DFT results

## amorphous In-Ga-Zn oxide (In:Ga:Zn = 4:1:1), In atom (bonded to 5 O; 3.69 Å from the defect) at an O vacancy holding two H (charge +2; as one H on metal and a hydroxyl; the missing O was bonded to 3 In and 1 Zn; nearest metals Zn at 1.9 Å, In at 2.1 Å, In at 2.2 Å, In at 2.4 Å and In at 3.6 Å)
r2SCAN results
remark: such values missed their lab check, which had only other elements; a learned potential made the glass
¹¹⁵In NMR quadrupolar coupling parameter C_Q: -202 MHz
asymmetry parameter of the nuclear quadrupole interaction: 0.85